r2SCAN run on Ru on the Si site at the tetragonal WSi2(110)/Si-terminated 3C-SiC(111) coincidence interface, areal solute density 1/0.71 nm⁻², commensurate 4:9 surface cells, θ = 0.2°, ε(SiC) = -1.7%, -2.5% (remark: not checked against measurements; an idealized interface, with no sites tried inside the SiC; includes a transfer of charge that parted faces wouldn't have) finished: bulk-to-surface segregation energy (substitutional in WSi2 to the SiC fracture face, negative when the surface is preferred) = -1.90 eV